Computed values

Sc-Nb-Pt-Sn compound ScNbPt2Sn2 (Pmn21, #31), (1 0 0) slab, thickness t = 4.4 Å / hybrid DFT (HSE06) / computed Eg (direct) 0.478 eV
BaCuSn (C2/m), (010) surface, 4.4 Å film / N12 (remark: doubtful: it includes the strain energy of another functional's geometry) / γ_surf 0.72 J/m2